Calculated properties

formula, symmetry, system, theory, result
orthorhombic FeMoGe, "Pnma, no. 62", -, DFT-r2SCAN, theoretical density 8.87 g/cm^3; decomposition energy ΔE_d (compound minus competing phases) 101 meV per atom; atomization energy per atom 4.74 eV atom⁻¹; D(E_F) 0.70 per eV per atom
Zn2W3O8, R3m, no spin, DFT-r2SCAN, theoretical density 9.02 g/cm^3; atomization energy per atom 5.68 eV atom⁻¹
YCrNbO7, P21/c, -, r²SCAN+rVV10, theoretical density 4.26 g/cm^3; decomposition energy ΔE_d (compound minus competing phases) 101 meV per atom; atomization energy per atom 6.19 eV atom⁻¹
rhombohedral SnInO3, "R-3, no. 148", -, DFT-r2SCAN, theoretical density 6.18 g/cm^3; decomposition energy ΔE_d (compound minus competing phases) 258 meV per atom; atomization energy per atom 4.34 eV atom⁻¹; D(E_F) 0.08 per eV per atom
trigonal Cu2Bi2Se5, "P-3m1, no. 164", -, r²SCAN+rVV10, theoretical density 7.00 g/cm^3; decomposition energy ΔE_d (compound minus competing phases) 24 meV per atom; atomization energy per atom 3.29 eV atom⁻¹; D(E_F) 0.15 per eV per atom
monoclinic SnSc2Se5, "C2/m, no. 12", -, r²SCAN+rVV10, theoretical density 4.93 g/cm^3; decomposition energy ΔE_d (compound minus competing phases) 58 meV per atom; atomization energy per atom 4.52 eV atom⁻¹
monoclinic NbSn2Te6, "P2, no. 3", NSP calculation, r²SCAN+rVV10, theoretical density 6.59 g/cm^3; atomization energy per atom 3.49 eV atom⁻¹; D(E_F) 0.319 per eV per atom
NiSb2Te5, C2/m, -, r²SCAN+rVV10, theoretical density 6.72 g/cm^3; decomposition energy ΔE_d (compound minus competing phases) 50 meV per atom; atomization energy per atom 3.00 eV atom⁻¹; D(E_F) 0.30 per eV per atom